{"formula": "Ta3Sn on O-terminated diamond(110)", "xc": "r²SCAN", "areal energy density of the interface [J/m^2]": -3.35}
{"formula": "Ge(001) contacted by Sc3RuC4", "xc": "r²SCAN", "areal energy density of the interface [J/m^2]": 0.05}